First-principles data

ordered Si1.5Ge0.5C (Pmn2_1, #31), (1 0 0) slab, 4.7 Å film
functional: PBEsol
surface energy γ: 1.99 J m-2

NaLiTe (P-62m, #189), arsenic incorporated on the tellurium sublattice (As(Te)) (next to 6 Li and 3 Na), 1 in 9
functional: LDA
remark: doubtful
total spin moment per cell: 0.194 μB
largest on-site spin moment: 0.035 μB

Y2PtTe (R3m, #160)
functional: PBEsol
Debye temperature from elastic constants: 230.1 K

MnPdTe2 (R3m, #160), sheet, 1 layer
functional: LDA
remark: doubtful
vacuum work function: 4.98 eV

CePd2In8 (C2/m)
functional: r2SCAN
average volume per atom: 23.2 Å^3/atom

Hf2ZrS4Te2 (C2/m)
functional: HSE06+D3
calculated lowest direct bandgap: 0.786 eV

ScAlGe (P4/nmm), neutral Al-on-Ge antisite, 24-atom cell, from the pure elements
functional: HSE06
remark: doubtful: it includes the strain energy of another functional's geometry
formation energy: 0.49 eV

Al2C3Th2 (Pnnm), Ba replacing Th, 1/8 substitution
functional: AM05
density of states within about 0.4 eV of the Fermi energy: 0.326 states/eV per atom

WRh3 (I4/mmm, #139)
functional: PBEsol
density of states within about 0.2 eV of the Fermi energy: 0.720 states/eV per atom
Voigt–Reuss–Hill shear modulus: 170.8 GPa
aggregate Young's modulus Y (VRH): 434.4 GPa
stiffness matrix element C11: 482.8 GPa
stiffness matrix element C12: 236.7 GPa
stiffness matrix element C13: 233.3 GPa

ordered Sr0.5Ca0.5InAlTe2.5Se1.5 (P1, #1)
functional: LDA
calculated bandgap: 0.80 eV

InGa2Al3Sb6 (R3, #146)
functional: PET-OMAD-S+D3(BJ) (machine-learned potential)
average volume per atom: 28.7 Å^3/atom

ScCuGa2 (Cmcm, #63), (0 1 0) slab, 9.6 Å film
functional: HSE06
density of states within about 0.2 eV of the Fermi energy: 0.395 states/eV per atom

LaCo (P6_3/mmc, #194), iridium incorporated on the cobalt sublattice (Ir(Co)), 1 in 16
functional: r2SCAN
remark: doubtful: it includes the strain energy of another functional's geometry
substitution energy: -1.61 eV

T′-La2CuO4 (I4/mmm), Re substituting for Cu, 1 in 5
functional: PBEsol
density of states within about 0.4 eV of the Fermi energy: 0.180 states/eV per atom
spin polarisation near the Fermi level: 33.14 %
total spin moment per cell: 0.928 μB
largest on-site spin moment: 0.393 μB

Y3IrPd2Al3 (P-62m, #189)
functional: PET-OMAD-S (machine-learned potential)
Voigt–Reuss–Hill shear modulus: 28.13 GPa
aggregate Young's modulus Y (VRH): 77.21 GPa
stiffness matrix element C11: 131.3 GPa
stiffness matrix element C12: 73.45 GPa
stiffness matrix element C13: 94.50 GPa
stiffness matrix element C33: 122.9 GPa

WCr4Al (F-43m), neutral W-on-Cr antisite, 24-atom cell, from the pure elements
functional: r2SCAN
formation energy: 0.64 eV

Ti2FeCoSb2 (P-4m2, #115)
functional: PBEsol
density of states within about 0.4 eV of the Fermi energy: 1.011 states/eV per atom
spin polarisation near the Fermi level: -24.74 %
largest on-site spin moment: 0.791 μB

TaFe4In (F-43m, #216)
functional: PBEsol
a-axis lattice constant: 6.783 angstrom

ordered InP0.75As0.25, (11-20) film, about 10 Å thick ({110} on the underlying cubic axes)
functional: HSEsol
calculated lowest direct bandgap: 1.656 eV

TaWN (P3m1, #156)
functional: PBEsol
E_form: -0.47 eV per atom

ordered AlP0.6As0.4 (Cm, #8), (0 1 0) slab, 5.9 Å film
functional: r2SCAN
surface energy γ: 1.02 J m-2

Hf4Mn2Ir4NiPtAl4 (I-42m, #121)
functional: vdW-DF3-opt1
average volume per atom: 14.9 Å^3/atom

ordered Mg0.5Zn1.5LaAl2 (C222, #21), tin incorporated on the aluminum sublattice (Sn(Al)) (site 1 of 3), 1 in 12
functional: r²SCAN+SOC
remark: doubtful: it includes the strain energy of another functional's geometry
substitution energy: 0.09 eV

CuGe2As3 (Imm2, #44), (1 0 0) slab, 4.0 Å film
functional: PBEsol
electron affinity (EA): 4.35 eV

lanthanum yttrium sulfide (P2_1/m, #11), (1 0 0) slab, 15.6 Å film
functional: r2SCAN
surface energy γ: 0.59 J m-2

In4AlN5 (I-4m2), C substituting for N (site 3 of 3), 1 in 25
functional: r2SCAN
total spin moment per cell: 1 μB
largest on-site spin moment: 0.387 μB

ZrCoC (P-62m, #189)
functional: PBEsol
bulk modulus K: 251 GPa

In5GaSb6 (P2)
functional: AM05
calculated energy of the lowest unoccupied state relative to the highest occupied state: 0.000 eV

Fe2Co2Pd (I4/mmm)
functional: r2SCAN
remark: without LO-TO splitting
ω_max(Γ): 300 cm^-1

ScCu3Ga2 (P6_3/mmc, #194), manganese incorporated on the scandium sublattice (Mn(Sc)), 1 in 6
functional: r2SCAN
substitution energy: 1.58 eV

NaZrS2 (R-3m, #166), (11-20) slab, 7.2 Å film
functional: r2SCAN
average nearest-neighbor distance: 2.570 angstrom
distance between the top and bottom atomic planes of the slab: 5.824 angstrom
shortest interatomic distance: 2.459 angstrom

chromium(III) oxide chloride, sheet
functional: LAK
electron affinity (EA): 4.87 eV